First-principles data

Calculations on a surface N atom (bonded to 2 H and Si, and to Hf of the adsorbate; donating an H bond to N; 0.1 Å above the adsorbate-free surface's top heavy atom; one of 3 alike) beside the adsorbed product of the step Hf-N-H* + BCl3 → Hf-N-BCl2* + HCl (earlier: HfCl4 binds at N-H and loses Cl as HCl, then NH3 replaces the grafted group's Cl with NH2, releasing HCl (three times)) on β-Si3N4(0001) (6.0 NH2/nm², 6.0 NH/nm²) (adsorbed at a surface density of 0.67 × 10¹⁴ per cm²) with r2SCAN on r2SCAN+rVV10 geometries (remark: the product may have lower forms) yield a Bader charge of N (ground state) of -1.63 e, a Bader charge of N (with the core hole, counting its charge) of -1.42 e and a range of the initial-state N 1s shifts over the like atoms (highest less lowest) of 0.31 eV.